First-principles data

F-passivated 2×1 Si(100) surface with each dimer atom capped by a single F, recoil ejection of F from the surface, kick 50° from the outward normal at a random open azimuth to the F atom, which has 1 F-Si bond to the surface and is outermost, 1.18 nm² cell at 0 K by HSE06 on r2SCAN geometries (remark: the same calculation in r2SCAN missed its lab check on differences between elements' cohesive energies) => unrelaxed removal energy of neutral F (all atoms fixed) 5.61 eV